Formula	Symmetry	Case	Theory	Remark	Calculated band gap [eV]
Ge2Sb2Se5	Cm, #8	+0.5% uniaxial deformation along [100]	HSEsol	doubtful: the cells may differ in a second way, such as a distortion that only some of them made, so their differences needn't come from the stated change	0.25
Y3InN2	P63/mmc	at 16 GPa	revTPSS	-	0.00